First-principles data

Formula  Space group  Case  Functional  Remark  Result
SrGe2Se3  Immm  on the lattice of SrSn2Se3  r²SCAN  -  calculated lowest direct bandgap 1.416 eV
rhombohedral Ag3TeSe3Br  R3m  -  WC  -  calculated lowest direct bandgap 0.816 eV
trigonal S  P3_221  -  rev-vdW-DF2  doubtful: it relaxed to a cell whose proportions differ from the given one's by over 8%  calculated lowest direct bandgap 1.925 eV
2H-CuYO2  P6_3/mmc  -4.5% biaxial strain in the (0001) plane, other dimensions held  HSE06  -  calculated lowest direct bandgap 4.084 eV; median of the energy distribution of optical transitions 9.287 eV; energy difference ΔE with respect to the unstrained lattice 57.16 meV/atom; average in-plane stress (σ_xx + σ_yy)/2 (tensile > 0) -14.13 GPa
trigonal Al5GaB2N8  P3m1  -  WC  -  calculated lowest direct bandgap 3.604 eV
trigonal AlIn2P2As  P3m1  +0.8% biaxial strain in the (0001) plane  HSE06  -  calculated lowest direct bandgap 1.378 eV; hole effective mass (harmonic mean over directions) 0.224 m_0; energy difference ΔE with respect to the unstrained lattice 1.393 meV/atom; average in-plane stress (σ_xx + σ_yy)/2 (tensile > 0) 1.151 GPa
HfTeSe4  P2/m  -  LDA  -  calculated lowest direct bandgap 0.731 eV
tetragonal MgC2  P4_2/mnm  +0.8% biaxial strain in the (001) plane  LDA  -  calculated lowest direct bandgap 2.675 eV
rhombohedral BiYRbH  R3m  on the lattice of RbInBiH  HSE06  -  calculated lowest direct bandgap 2.118 eV
tetragonal CO2  P4_2/mnm  -  HSE12  -  calculated lowest direct bandgap 9.253 eV
monoclinic AsSe  P2_1/c  +1% uniaxial strain along [010]  HSE06+D3(BJ)  -  calculated lowest direct bandgap 2.188 eV
triclinic C34H54S2  P-1  -  HSE06+D3  -  calculated lowest direct bandgap 3.561 eV